Task: estimate the ωB97X-D3(BJ) result for gaseous W(CO)4(PMe3) (name: tetracarbonyl(trimethylphosphine)tungsten).
Answer: shortest W-C distance (center to ligand) 1.929 Å, longest W-C distance (center to ligand) 2.047 Å, W-P distance 2.471 Å, smallest C-W-C angle 89 degrees, largest C-W-C angle 177 degrees and smallest C-W-P angle 89 degrees